Simulation summary

r2SCAN+rVV10//rev-vdW-DF2 run on SiH2F2 on the Si-terminated (111) surface of NiSi2 (remark: the same calculation in rev-vdW-DF2 missed its lab check) finished: E_ads (negative if bound) = -0.24 eV, formation energy w.r.t. HF(g) + SiH4(g) + H2(g) = -2.84 eV
PBEsol on HSE06 geometries run on beta-gallia, complex of substitutional aluminum on the gallium site and interstitial oxygen, charge +1, spin 1/2, on the Ga site with 6 O at a mean 2.00 Å, about C1 symmetry, nucleus: O with 3 Ga at 1.89 to 2.09 Å and 1 Al at 1.96 Å, 2.54 Å from the atom with the most spin finished: ¹⁷O A_iso = -2.08 MHz, anisotropic ¹⁷O hyperfine coupling constant b (A∥ = a + 2b) = -3.38 MHz, e²qQ/h for ¹⁷O = -2.80 MHz, atomic spin population (Voronoi partitioning) = 0.018 electrons
r²SCAN run on amorphous indium gallium zinc oxide with an atomic ratio of In:Ga:Zn = 2:1:2, In atom (neighbours O at 2.10, 2.10, 2.11, 2.17 and 2.32 Å; nearest metal Zn at 3.08 Å; 5.3 Å from the defect) at an O vacancy (charge +1; the missing O was bonded to 3 In; nearest metals In at 2.1 Å, In at 2.2 Å, In at 2.6 Å, In at 3.3 Å and Zn at 3.5 Å) (remark: not checked against measurements; a learned potential made the glass; this method's Ga and In couplings were 30 to 70% too small in two measured radicals; the isotropic part lacks core polarization; this form is never the stable one in HSE06) finished: isotropic hyperfine interaction with the indium-115 nucleus = 60.4 MHz, smallest-magnitude eigenvalue of the In-115 hyperfine matrix = 59.5 MHz, principal value of A(¹¹⁵In) with the second-largest magnitude = 59.8 MHz, principal hyperfine parameter A_ii of ¹¹⁵In (largest in magnitude) = 61.9 MHz
ωB97M(2)//PBE0-D3(BJ) run on gas-phase reaction Ru(cymene)(chd) → Ru(cyclo[C(CH3)CHCHC(CHCH3)CHCH])(chd) + CH3, chd: 1,3-cyclohexadiene, cymene: p-cymene (remark: not checked against measurements) finished: enthalpy change for the reaction at 298 K = 338.1 kJ mol⁻¹
ωB97X-D3(BJ) run on gaseous MoS2, name: molybdenum disulfide finished: ω_1 (harmonic, 3 modes in ascending order) = 168 cm^-1, ω_2 (harmonic, 3 modes in ascending order) = 591 cm^-1, ω_3 (harmonic, 3 modes in ascending order) = 592 cm^-1
PBEsol ΔSCF on r2SCAN+rVV10 geometries run on uncovered (111) face of rhodium, C atom (bonded to 2 C and N, and to Rh of the surface) of intact adsorbed aniline, coverage 1.01 per nm² (remark: not checked against measurements) finished: core-level C 1s binding-energy shift (relative to C bonded to N and 2 C in gaseous aniline, after adding the adsorbate-free surface's work function) = -0.31 eV
PBEsol ΔSCF on r2SCAN+rVV10 geometries run on amorphous HfO2 with 6.7 OH per nm², C atom (bonded to 3 H and N; one of 2 alike) of intact adsorbed HNMe2, coverage 0.84 per nm² (remark: not checked against measurements; one small patch, and a learned potential made the glass) finished: core-level C 1s binding-energy shift (relative to C bonded to 3 H and N in gaseous HNMe2) = -0.73 eV
r2SCAN+rVV10 run on lone Mo adatom on 1.5% biaxially compressed Cu(110) (remark: functionals disagree on its spin) finished: shortest distance to an Cu atom at the transition state of the lowest-barrier hop = 2.45 Å, adatom height at the transition state of the easiest hop, relative to the clean surface's outermost atom = 1.37 Å, q_Bader(TS), lowest-barrier hop = 0.41 e, size of the adatom's Hirshfeld spin moment at the activated state of the easiest hop = 3.67 μ_B
r²SCAN run on Al0.75Sc0.25N (wurtzite), Ti content 18.8% of cation sites, compensating cation vacancies 6.25% of cation sites, stress-free, one quasi-random Al24Sc12Ti9N48 cell (remark: not checked against measurements) finished: lattice parameter a = 3.325 Å, c-axis length = 4.754 Å
r2SCAN+rVV10 run on Si0.5Ge0.5(100)-(2×1), with one H on each dimer atom, etch step (*Ge)2GeF2 + HF(g) + H2O(g) → (*Ge)GeF3 + *GeH + H2O(g) (HF breaking the Ge-Ge back bond, with H2O as the proton's relay; once the site has reacted with 1 HF), 1.22 nm² cell (remark: one random arrangement of the alloy) finished: zero-point energy correction to the activation barrier, relative to the adsorbed state = -0.10 eV, zero-point vibrational energy correction to the TS energy, with separated reactants as the zero of energy = 0.08 eV, zero-point vibrational energy correction to the coadsorption energy of both reactants before reaction = 0.18 eV, ΔZPE of reaction (separated reactants → separated products) = 0.01 eV
ωB97M-V without VV10//ωB97X-D3(BJ) run on gaseous SnMe3(SiMe3), name: trimethyl(trimethylsilyl)tin finished: permanent dipole moment = 0.79 D
ωB97M-V//ωB97X-D3(BJ) run on gaseous SH(OMe), name: hydrido(methoxo)sulfur finished: cation energy change on optimisation from the neutral molecule's geometry = -0.76 eV